Computed values

NaIn2F7 in Cmmm by r²SCAN + SOC → valence spin splitting 0.00 meV, valence spin splitting coefficient α 0.00 eV Å, conduction spin splitting 0.00 meV, conduction spin splitting coefficient α 0.00 eV Å